Al₂LiY₃ (P4/mmm)
functional: PBEsol
Hill-averaged shear modulus GH: 31.18 GPa
VRH Young's modulus: 77.01 GPa
elastic constant C11: 73.36 GPa
elastic constant C12: 33.57 GPa
elastic constant C13: 40.01 GPa
elastic constant C33: 62.52 GPa

Rb₂NaTeF (P4/mmm)
functional: SevenNet-l3i5 (machine-learned potential)
Hill-averaged shear modulus GH: 9.85 GPa
VRH Young's modulus: 25.72 GPa
elastic constant C11: 41.21 GPa
elastic constant C12: 7.38 GPa
elastic constant C13: 17.58 GPa
elastic constant C33: 31.20 GPa

Zn3Al5 (R-3m)
functional: MACE-MPA-0 (machine-learned potential)
Hill-averaged shear modulus GH: 16.90 GPa
VRH Young's modulus: 46.98 GPa
elastic constant C11: 89.81 GPa
elastic constant C12: 56.85 GPa
elastic constant C13: 64.63 GPa
elastic constant C33: 87.13 GPa

SnThK₂Se₂S₂ (P2/m)
functional: PET-MAD-S 1.6+D3(BJ) (machine-learned potential)
Hill-averaged shear modulus GH: 23.66 GPa
VRH Young's modulus: 58.07 GPa
highest Gamma-point phonon wavenumber of the calculated cell: 269.9 1/cm
energy relative to the composition-weighted average of K₂ThSnSe₄ and K₂ThSnS₄ in their P2/m forms: 19.15 meV atom⁻¹
Poisson's ratio (Hill): 0.227
longitudinal sound speed in the polycrystalline material: 3.805 km s⁻¹

CuEuGe₃ (I4mm)
functional: MACE-MPA-0 (machine-learned potential)
Hill-averaged shear modulus GH: 24.96 GPa
VRH Young's modulus: 65.98 GPa
elastic constant C11: 80.96 GPa
elastic constant C12: 53.49 GPa
elastic constant C13: 49.40 GPa
elastic constant C33: 89.07 GPa

SrPb₂BaO₄ (P4/mmm)
functional: PBEsol
Hill-averaged shear modulus GH: 43.67 GPa
VRH Young's modulus: 113.2 GPa
Poisson's ratio (Hill): 0.296
longitudinal sound speed in the polycrystalline material: 4.312 km s⁻¹
aggregate shear-wave velocity VS: 2.323 km s⁻¹
Debye temperature (elastic): 294.4 K

ZnBeLi₂Sb₂ (P4̄m2)
functional: PET-OMat-S (machine-learned potential)
Hill-averaged shear modulus GH: 23.71 GPa
VRH Young's modulus: 61.13 GPa
elastic constant C11: 83.74 GPa
elastic constant C12: 26.81 GPa
elastic constant C13: 33.98 GPa
elastic constant C33: 77.59 GPa

IrMnO₃ (R3̄)
functional: MACE-MPA-0 (machine-learned potential)
remark: not the ground state
Hill-averaged shear modulus GH: 36.57 GPa
VRH Young's modulus: 100.9 GPa
Poisson's ratio (Hill): 0.379
longitudinal sound speed in the polycrystalline material: 4.750 km s⁻¹
aggregate shear-wave velocity VS: 2.095 km s⁻¹
Debye temperature (elastic): 309.6 K

Zn₄BeSSe₄ (R3m)
functional: PET-OMat-S (machine-learned potential)
Hill-averaged shear modulus GH: 31.38 GPa
VRH Young's modulus: 80.37 GPa
elastic constant C11: 107.4 GPa
elastic constant C12: 39.27 GPa
elastic constant C13: 33.58 GPa
elastic constant C33: 122.3 GPa

SrSn2 (P-3m1)
functional: PET-MAD-S 1.6 (machine-learned potential)
Hill-averaged shear modulus GH: 20.15 GPa
VRH Young's modulus: 51.45 GPa
elastic constant C11: 78.01 GPa
elastic constant C12: 23.81 GPa
elastic constant C13: 28.23 GPa
elastic constant C33: 42.45 GPa

Al₃Ti₆C₂N (Cm)
functional: MACE-MPA-0 (machine-learned potential)
Hill-averaged shear modulus GH: 91.15 GPa
VRH Young's modulus: 224.9 GPa
highest Gamma-point phonon wavenumber of the calculated cell: 635.4 1/cm
energy relative to the composition-weighted average of Ti₂AlN and Ti₂AlC in their R3m forms: -0.035 meV atom⁻¹
Poisson's ratio (Hill): 0.234
longitudinal sound speed in the polycrystalline material: 7.978 km s⁻¹

CuNiRhTa (I4̄m2)
functional: MACE-MPA-0 (machine-learned potential)
Hill-averaged shear modulus GH: 94.23 GPa
VRH Young's modulus: 248.3 GPa
elastic constant C11: 297.0 GPa
elastic constant C12: 192.8 GPa
elastic constant C13: 184.3 GPa
elastic constant C33: 326.1 GPa

KAgZn3S3O (Cm)
functional: SevenNet-0 (machine-learned potential)
remark: doubtful: the cell is unstable against strain in DFT
Hill-averaged shear modulus GH: 15.33 GPa
VRH Young's modulus: 40.80 GPa
Poisson's ratio (Hill): 0.331
longitudinal sound speed in the polycrystalline material: 3.807 km s⁻¹
aggregate shear-wave velocity VS: 1.915 km s⁻¹
Debye temperature (elastic): 235.2 K

IrSrKH₆ (F4̄3m)
functional: SevenNet-l3i5 (machine-learned potential)
Hill-averaged shear modulus GH: 13.21 GPa
VRH Young's modulus: 35.92 GPa
elastic constant C11: 61.03 GPa
elastic constant C12: 33.39 GPa
elastic constant C44: 12.82 GPa
Poisson's ratio (Hill): 0.359

AuNiHf₂ (P4mm)
functional: SevenNet-0 (machine-learned potential)
Hill-averaged shear modulus GH: 22.91 GPa
VRH Young's modulus: 65.76 GPa
elastic constant C11: 207.8 GPa
elastic constant C12: 176.7 GPa
elastic constant C13: 149.4 GPa
elastic constant C33: 176.3 GPa

BaRhPO6 (P312)
functional: PBEsol
Hill-averaged shear modulus GH: 46.63 GPa
VRH Young's modulus: 123.7 GPa
elastic constant C11: 236.2 GPa
elastic constant C12: 121.3 GPa
elastic constant C13: 63.09 GPa
elastic constant C33: 152.2 GPa

AlB₂ (aluminium diboride) (P6/mmm)
functional: PET-OMAD-S (machine-learned potential)
Hill-averaged shear modulus GH: 104.8 GPa
VRH Young's modulus: 264.6 GPa
elastic constant C11: 564.4 GPa
elastic constant C12: 97.28 GPa
elastic constant C13: -0.44 GPa
elastic constant C33: 394.1 GPa
experiment: Young's modulus = 412 GPa

PbZrSr₂O₆ (R3)
functional: PBEsol
Hill-averaged shear modulus GH: 58.46 GPa
VRH Young's modulus: 152.8 GPa
elastic constant C11: 249.1 GPa
elastic constant C12: 116.8 GPa
elastic constant C13: 86.13 GPa
elastic constant C33: 155.5 GPa

Ga₂Mg₃O₆ (R3m)
functional: MACE-MPA-0 (machine-learned potential)
Hill-averaged shear modulus GH: 45.58 GPa
VRH Young's modulus: 123.6 GPa
elastic constant C11: 205.8 GPa
elastic constant C12: 137.8 GPa
elastic constant C13: 89.69 GPa
elastic constant C33: 242.9 GPa

Cu10CoNi (I4/mmm)
functional: PET-OMat-S (machine-learned potential)
Hill-averaged shear modulus GH: 53.61 GPa
VRH Young's modulus: 143.8 GPa
elastic constant C11: 188.8 GPa
elastic constant C12: 134.0 GPa
elastic constant C13: 131.2 GPa
elastic constant C33: 186.1 GPa

Ga₇PSb₆ (I4̄m2)
functional: PET-OMAD-S (machine-learned potential)
Hill-averaged shear modulus GH: 27.82 GPa
VRH Young's modulus: 70.72 GPa
elastic constant C11: 94.63 GPa
elastic constant C12: 21.64 GPa
elastic constant C13: 38.50 GPa
elastic constant C33: 76.96 GPa

Sc₃K₃Te₅Se (Cm)
functional: PET-OMat-S (machine-learned potential)
Hill-averaged shear modulus GH: 18.65 GPa
VRH Young's modulus: 46.53 GPa
highest Gamma-point phonon wavenumber of the calculated cell: 234.9 1/cm
energy relative to the composition-weighted average of KScSe₂ and KScTe₂ in their R3̄m forms: 6.836 meV atom⁻¹
Poisson's ratio (Hill): 0.248
longitudinal sound speed in the polycrystalline material: 3.643 km s⁻¹

Zn₄HfSc (P4/mmm)
functional: PET-MAD-S 1.6 (machine-learned potential)
Hill-averaged shear modulus GH: 46.63 GPa
VRH Young's modulus: 118.8 GPa
elastic constant C11: 123.7 GPa
elastic constant C12: 72.86 GPa
elastic constant C13: 62.59 GPa
elastic constant C33: 142.6 GPa

Rb2AgTlI4 (P2/m)
functional: PBEsol
Hill-averaged shear modulus GH: 5.84 GPa
VRH Young's modulus: 15.36 GPa
Poisson's ratio (Hill): 0.315
longitudinal sound speed in the polycrystalline material: 2.068 km s⁻¹
aggregate shear-wave velocity VS: 1.074 km s⁻¹